[r2SCAN meta-GGA] Pd₆Ca₂As₃ (101̄0) surface (P6̄2m, no. 189), 12.6 Å film: work function = 3.89 eV
[HISS] Ti2Cr2C3N (R-3m), (11-20) surface, 7.3 Å film: work function = 4.45 eV
[DFT-LDA] CuRu₂Sc₃ (110) surface (P4/mmm, no. 123), 9.1 Å film: work function = 4.24 eV
[HSE06 hybrid DFT] NaPoSe₂ (101) surface (I4₁/amd, no. 141), 16.0 Å film: work function = 4.34 eV